| Crystal | Space group | System | Method | Remark | Result |
|---|---|---|---|---|---|
| monoclinic hafnium oxide | P21/c | complex formed by a Sn-on-Hf substitution and a Li interstitial, q = +1 | DFT (r2SCAN) | such values missed their lab check | initial-state O 1s core-level binding-energy shift relative to the perfect crystal (single atom 2.9 Å from the defect center, lower value of the 2 inequivalent sites at that distance) 0.38 eV; initial-state O 1s core-level shift (CLS, binding-energy scale) from pristine bulk for one atom in the shell 2.9 Å from the defect center, higher in value of the shell's 2 site classes 0.50 eV; initial-state chemical shift of the oxygen 1s binding energy for one atom 3.1 Å from the centre of the defect, referenced to the perfect lattice 0.45 eV; initial-state chemical shift of the oxygen 1s binding energy for one atom 3.6 Å from the centre of the defect, referenced to the perfect lattice 0.18 eV |
| bixbyite yttrium oxide | - | complex formed by a Ge-on-Y substitution and a Ge-on-Y substitution, net charge 0, two Y sites with Y–O bond lengths of 2.25–2.33 Å (×6) and 2.28 Å (×6) respectively | DFT (r2SCAN) | such values missed their lab check | initial-state chemical shift of the oxygen 1s binding energy for one atom 3.5 Å from the centre of the defect, referenced to the perfect lattice -0.51 eV; initial-state chemical shift of the oxygen 1s binding energy for one atom 3.6 Å from the centre of the defect, referenced to the perfect lattice 0.97 eV; initial-state chemical shift of the oxygen 1s binding energy for one atom 3.8 Å from the centre of the defect, referenced to the perfect lattice 0.40 eV; initial-state chemical shift of the oxygen 1s binding energy for one atom 4.4 Å from the centre of the defect, referenced to the perfect lattice -0.74 eV |
| alpha-Al2O3 | R-3c | Y on Al's site next to interstitial O, charge 0 | DFT (r2SCAN) | such values missed their lab check | initial-state chemical shift of the oxygen 1s binding energy for one atom 2.9 Å from the centre of the defect, referenced to the perfect lattice -0.33 eV; initial-state contribution to the O 1s XPS binding-energy shift from the pristine crystal, averaged over 2 atoms 3.2 Å from the defect centre -0.34 eV; initial-state chemical shift of the oxygen 1s binding energy for one atom 3.3 Å from the centre of the defect, referenced to the perfect lattice -0.13 eV; initial-state chemical shift of the oxygen 1s binding energy for one atom 3.4 Å from the centre of the defect, referenced to the perfect lattice 0.08 eV; initial-state chemical shift of the oxygen 1s binding energy for one atom 3.7 Å from the centre of the defect, referenced to the perfect lattice -0.45 eV; initial-state chemical shift of the oxygen 1s binding energy for one atom 3.9 Å from the centre of the defect, referenced to the perfect lattice -0.45 eV |